First-principles data

Si$_{2}$(CN$_{2}$)N$_{2}$ (Aea2), Cr substituting for C (CrC) by r2SCAN with HSE06 band edges => (+1/+2) charge transition level above the VBM 0.57 eV, (+1/+2) charge transition level below the CBM 5.20 eV, (0/+1) charge transition level above the VBM 1.99 eV, (0/+1) charge transition level below the CBM 3.78 eV, (-1/0) charge transition level above the VBM 3.66 eV, (-1/0) charge transition level below the CBM 2.11 eV
o-HfO$_{2}$ (Pca2$_{1}$), F at an interstitial site ($\mathrm{F_{i}}$) by HSE => (-1/+1) charge transition level above the VBM 1.73 eV, (-1/+1) charge transition level below the CBM 4.35 eV
wurtzite MgTe, Ni substituting for Mg (NiMg) by r2SCAN+rVV10 with HSE06 band edges => (0/+1) charge transition level above the VBM 0.41 eV, (0/+1) charge transition level below the CBM 2.97 eV, (-1/0) charge transition level above the VBM 2.01 eV, (-1/0) charge transition level below the CBM 1.36 eV
β-B$_{2}$O$_{3}$ (Cmc2$_{1}$), S substituting for O (SO), Wyckoff position 4a (0, 0.25, 0.93) by r2SCAN with HSE06 band edges => (-3/-2) charge transition level above the VBM 8.36 eV, (-3/-2) charge transition level below the CBM 2.28 eV, (-4/-3) charge transition level above the VBM 8.47 eV, (-4/-3) charge transition level below the CBM 2.17 eV
Ag₂MgSiTe₄ (I4̄2m), magnesium-site vanadium by HSE => (0/+1) charge transition level above the VBM 0.07 eV, (0/+1) charge transition level below the CBM 1.35 eV
CaGe4O9 (C2), La on Ca's site by HSE => (-1/+1) charge transition level above the VBM 4.57 eV, (-1/+1) charge transition level below the CBM 0.60 eV
Ag$_{2}$Mo$_{2}$O$_{7}$ (P$\bar{1}$), Ag-site vacancy (VAg), Wyck. 2i, x/a = 0.21, y/b = 0.21, z/c = 0.23 by r2SCAN with HSE06 band edges (remark: further charges may be stable) => (-1/0) charge transition level above the VBM 0.56 eV, (-1/0) charge transition level below the CBM 2.53 eV
α-Al2O3 (R-3c), C on Al's site next to C on Al's site by HSE (remark: C_Al–C_Al(-4) may not be converged; C_Al–C_Al(-6) may not be converged) => (-6/-4) charge transition level above the VBM 6.93 eV, (-6/-4) charge transition level below the CBM 1.18 eV
3R β-CuSCN (R3m), As substituting for S (AsS) by HSE (remark: further charges may be stable) => (-1/0) charge transition level above the VBM 1.15 eV, (-1/0) charge transition level below the CBM 2.27 eV
Ag2CuAsSe4 (I-4), Ag vacancy, site 2a at 0 0 0 by r2SCAN+rVV10 with HSE06 band edges => (-1/0) charge transition level above the VBM 0.09 eV, (-1/0) charge transition level below the CBM 0.32 eV
Cu$_{2}$MgSnTe$_{4}$ (I$\bar{4}$), Cu-site vacancy (VCu), crystallographic site 2c, frac. coords. [0, 0.5, 0.25] by DD-RSH-CAM => (-1/0) charge transition level above the VBM 0.05 eV, (-1/0) charge transition level below the CBM 0.85 eV
TiSnO$_{4}$ (I4$_{1}$md), O-site vacancy (VO), at (0, 0.2, 0.24) on the 8b Wyckoff position by DD-RSH-CAM (remark: further charges may be stable) => (0/+2) charge transition level above the VBM 3.41 eV, (0/+2) charge transition level below the CBM 1.14 eV
GaGeTe (R-3m), I on Te's site by HSE (remark: further charges may be stable) => (-1/+1) charge transition level above the VBM 0.85 eV, (-1/+1) charge transition level below the CBM 0.04 eV
MgZnTe$_{2}$ (P$\bar{4}$m2), Al substituting for Zn (AlZn) by r2SCAN+rVV10 with HSE06 band edges (remark: further charges may be stable) => (-1/+1) charge transition level above the VBM 2.36 eV, (-1/+1) charge transition level below the CBM 0.18 eV
Zn$_{3}$O(SO$_{4}$)$_{2}$ (P2$_{1}$/m), C substituting for O (CO), atomic position 2e: 0.63, 0.25, 0.26 by r2SCAN with HSE06 band edges => (-2/-1) charge transition level above the VBM 4.24 eV, (-2/-1) charge transition level below the CBM 1.38 eV
Ga$_{2}$TeSe$_{2}$ (I4$_{1}$md), Pr substituting for Ga (PrGa) by r2SCAN+rVV10 with HSE06 band edges (remark: 4f levels left out) => (0/+1) charge transition level above the VBM 0.33 eV, (0/+1) charge transition level below the CBM 2.19 eV, (-2/0) charge transition level above the VBM 2.11 eV, (-2/0) charge transition level below the CBM 0.42 eV
K$_{2}$GeSe$_{3}$ (P$\bar{1}$), Br substituting for Se (BrSe), Wyck. 2i, x/a = 0.37, y/b = 0.81, z/c = 0.92 by r2SCAN+rVV10 with HSE06 band edges => (0/+1) charge transition level above the VBM 1.45 eV, (0/+1) charge transition level below the CBM 1.22 eV, (-1/0) charge transition level above the VBM 1.64 eV, (-1/0) charge transition level below the CBM 1.02 eV
Ca4TiN4 (P-1), N vacancy, site 2i at 0.03 0.29 0.89 by r2SCAN with HSE06 band edges (remark: further charges may be stable) => (+1/+3) charge transition level above the VBM 0.90 eV, (+1/+3) charge transition level below the CBM 1.58 eV, (0/+1) charge transition level above the VBM 2.30 eV, (0/+1) charge transition level below the CBM 0.18 eV
Cd$_{2}$SnGeP$_{4}$ (I$\bar{4}$), Sn-site vacancy (VSn) by r2SCAN with HSE06 band edges (remark: further charges may be stable) => (0/+2) charge transition level above the VBM 0.40 eV, (0/+2) charge transition level below the CBM 1.00 eV
zinc-blende CdSe (F-43m), Se on Cd's site by HSE => (+1/+2) charge transition level above the VBM 0.20 eV, (+1/+2) charge transition level below the CBM 1.32 eV, (0/+1) charge transition level above the VBM 0.54 eV, (0/+1) charge transition level below the CBM 0.98 eV
Ga3AlO6 (P-1), Si on Ga's site, site 2i at 0.11 0.18 0.7 by r2SCAN with HSE06 band edges => (0/+1) charge transition level above the VBM 4.59 eV, (0/+1) charge transition level below the CBM 0.04 eV
wurtzite-derived CdGeN$_{2}$, C substituting for N (CN), Wyckoff position 4a (0.11, 0.16, 0.42) by r2SCAN with HSE06 band edges => (-1/0) charge transition level above the VBM 1.48 eV, (-1/0) charge transition level below the CBM 0.78 eV
β-InSe (P63/mmc), interstitial H by r2SCAN+rVV10 with HSE06 band edges => (-1/+1) charge transition level above the VBM 0.78 eV, (-1/+1) charge transition level below the CBM 0.42 eV
tetragonal scheelite BiVO4 (I41/a), Bi on V's site by r2SCAN with HSE06 band edges (remark: further charges may be stable) => (-2/0) charge transition level above the VBM 1.61 eV, (-2/0) charge transition level below the CBM 1.68 eV
α-quartz GeO$_{2}$, Hf substituting for Ge next to Hf substituting for Ge (HfGe–HfGe) by HSE => (0/+1) charge transition level above the VBM 0.84 eV, (0/+1) charge transition level below the CBM 4.63 eV
Ag$_{2}$MgSiSe$_{3}$S (Cm), F substituting for Se (FSe), at (0.11, 0.23, 0.71) on the 4b Wyckoff position by DD-RSH-CAM => (-1/+1) charge transition level above the VBM 1.91 eV, (-1/+1) charge transition level below the CBM 0.52 eV
PrOBr (P4/nmm), native Br interstitial ($\mathrm{Br_{i}}$) by HSE (remark: 4f levels left out) => (0/+1) charge transition level above the VBM 1.81 eV, (0/+1) charge transition level below the CBM 3.71 eV, (-1/0) charge transition level above the VBM 1.96 eV, (-1/0) charge transition level below the CBM 3.57 eV
Ba3Al4O9 (P-1), O vacancy, site 2i at 0.04 0.79 0.37 by r2SCAN with HSE06 band edges (remark: further charges may be stable) => (+1/+2) charge transition level above the VBM 3.30 eV, (+1/+2) charge transition level below the CBM 2.12 eV, (0/+1) charge transition level above the VBM 3.62 eV, (0/+1) charge transition level below the CBM 1.79 eV
M-type LuTaO$_{4}$ (C2/c), N substituting for O (NO), 8f site, fractional coordinates 0.25, 0.47, 0.22 by HSE => (+2/+3) charge transition level above the VBM 1.05 eV, (+2/+3) charge transition level below the CBM 4.67 eV
MgPSeS$_{2}$ (C2/m), H at an interstitial site ($\mathrm{H_{i}}$) by r2SCAN+rVV10 with HSE06 band edges => (-1/+1) charge transition level above the VBM 1.83 eV, (-1/+1) charge transition level below the CBM 1.62 eV
SrCuAs (P6$_{3}$/mmc), Sr-site vacancy (VSr) by HSE => (-1/0) charge transition level above the VBM 0.00 eV, (-1/0) charge transition level below the CBM 0.54 eV, (-2/-1) charge transition level above the VBM 0.04 eV, (-2/-1) charge transition level below the CBM 0.50 eV
BaZn$_{3}$Sn$_{4}$O$_{12}$ (Im$\bar{3}$), H at an interstitial site ($\mathrm{H_{i}}$) by HSE => (0/+1) charge transition level above the VBM 2.95 eV, (0/+1) charge transition level below the CBM 0.00 eV